IrTaSr (P4/nmm, no. 129), neutral iridium vacancy (VIr), 24-atom host supercell | r2SCAN | D(E) averaged from about 0.4 eV below to about 0.4 eV above E_F 0.740 states/eV per atom